compound & symmetry & case & experimental value & method & remark & work function Φ [eV] \\
\hline
Mo4 S8 Se2 Ti1 & - & neutral Ti-on-Mo antisite (TiMo) (site 2 of 4) in a sheet, 30-atom host supercell & - & DFT-PBEsol & doubtful & 5.52 \\
C1 Ge3 Si3 Sn1 (010) & Amm2, orthorhombic & 12.3 Å thick film & - & DFT-PBEsol & - & 4.68 \\
Zr3RuRh2 & P-3m1 & (10-10) surface, 15.9 Å film & - & rMS-RPBEl & - & 3.48 \\
Cu1 Mg1 P1 (10-10) & P-62m, hexagonal & 5.4 Å thick film & - & DFT-PBEsol & - & 3.70 \\
Au1 Cu1 Ga2 La1 (110) & P4/nmm, tetragonal & 6.5 Å thick film & - & DFT-HSE06 & - & 3.75 \\
Ba6 Ni1 Sr8 (0001) & R-3, rhombohedral & 13.9 Å thick film & - & BEEF-vdW & - & 2.62 \\
Cu2 Pt3 (110) & P4/m, tetragonal & 12.9 Å thick film & - & DFT-r2SCAN & - & 4.92 \\
C4 Ta2 Ti1 W1 (100) & I-4m2, tetragonal & 4.4 Å thick film & - & DFT-r2SCAN & doubtful & 3.31 \\
As2 Au4 Ba1 (100) & C2/m, monoclinic & 8.0 Å thick film & - & HISS & - & 4.56 \\
Al1 Ga2 Sr2 (010) & C2/m, monoclinic & 4.6 Å thick film & - & SOGGA & - & 2.48 \\
Ba1 In1 Rh2 & - & film, in (10-10) orientation,, approximately 12 Å thick, indexed in the unit cell of the ordered structure & - & HSE12 & - & 2.89 \\
Mn & P63/mmc & (0001) surface, 15.9 Å film & Mn (I-43m): work function = 4.1 eV (photoelectric) & DFT-PBEsol & - & 5.16 \\
Hf5 In1 (110) & P4/mmm, tetragonal & 4.4 Å thick film & - & DFT-HSE06 & - & 4.07 \\
In1 S2 Te1 (11-20) & R-3m, rhombohedral & 13.2 Å thick film & - & DFT-r2SCAN & - & 4.78 \\
C6 Nb2 Sc3 Ta1 (010) & C2/m, monoclinic & 9.5 Å thick film & - & r²SCAN+SOC & - & 3.45 \\
Cs2 I6 Ta1 (111) & Fm-3m, cubic & 13.1 Å thick film & - & DFT-PBEsol & - & 3.88 \\
Hf3 Se6 Sn1 Te2 & - & As dopant on a Te site (AsTe) (next to 3 Hf) in a sheet, sublattice concentration 1/6 & - & DFT-HSE06 & doubtful & 5.95 \\
Cu2 Hf1 In1 (110) & Fm-3m, cubic & 8.9 Å thick film & - & BEEF-vdW & - & 4.68 \\
As1 Au1 Te1 (001) & C2/m, monoclinic & 19.7 Å thick film & - & DFT-HSE06 & - & 4.56 \\
Ti4Co & I4/m & (100) surface, 10.5 Å film & - & DFT-HSE06 & - & 3.75 \\
Pd7Ag2 & - & (10-11) film, about 11 Å thick ({311} on the underlying cubic axes), with Au for the outermost Ag & - & MS-B86bl & - & 4.93 \\
PdZn5 & Cmmm & (010) surface, 17.3 Å film & - & DFT-r2SCAN & - & 4.52 \\
Rh2 Ta1 (010) & Cmmm, orthorhombic & 6.0 Å thick film & - & optB88-vdW & - & 4.59 \\
As1 Ca1 Pt1 (11-20) & P-6m2, hexagonal & 8.4 Å thick film & - & DFT-PBEsol & - & 3.94 \\
Al3 Ir1 La1 (100) & I4mm, tetragonal & 6.4 Å thick film & - & vdW-DF-C09 & - & 3.53 \\
Al1 La2 Pd6 & - & film, in (10-10) orientation,, ~10 Å thick, indexed on the ordered crystal's axes, outermost La replaced by Y & - & DFT-r2SCAN & - & 3.64 \\
O4 Sc4 Se4 Ti1 (001) & C2/m, monoclinic & 16.2 Å thick film & - & DFT-r2SCAN & - & 5.08 \\
Ta2AlC MAX phase & P63/mmc & (10-10) surface, 13.3 Å film & - & DFT-HSE06 & - & 4.22 \\
Cu1 In2 La1 (001) & Cmcm, orthorhombic & 10.9 Å thick film & - & DFT-HSE06 & - & 4.07 \\
Ga1 Ir1 La1 Y1 (010) & Amm2, orthorhombic & 8.3 Å thick film & - & DFT-r2SCAN & - & 2.76 \\
Ag1 In5 La6 & - & film, in (010) orientation,, roughly 8 Å in thickness, a {110} face of the cubic parent, outermost indium substituted with gallium & - & DFT-PBEsol & - & 3.30 \\
S1 Se2 Sn2 Te1 (110) & Imm2, orthorhombic & 10.9 Å thick film & - & DFT-PBEsol & - & 4.88 \\